Calculated properties

Q: What does DD-RSH-CAM give for substitutional carbon on the zinc site (C_Zn) in S3 Se1 Zn4 (space group P-43m) (chemically ordered alloy)?
A: The nearest-neighbour C–S distance, charge state -2 is 1.63 Å and the displacement of C from the lattice site in charge state -2 is 2.71 Å.